Within transition-state theory on optB88-vdW//r2SCAN+rVV10, the reaction HfCl4 → HfCl3* + Cl* at a full inhibitor layer of pinacolborane (bound by HBpin + H* → BC6H12O2* + H2; 3.3 per nm²), less one molecule per cell, on non-crystalline HfO2 with 6.7 surface OH groups per square nanometer (10 Pa gas pressure, 1.19 nm² cell) (remark: not checked against measurements; from a constrained structure, not a true saddle; one patch of a glass that a learned potential made; the top may be a constrained point on the way into the layer; with estimated vibrations) is found to have a log10 of the rate constant of the reaction from the adsorbed state in s⁻¹ (250 °C) of 11.5.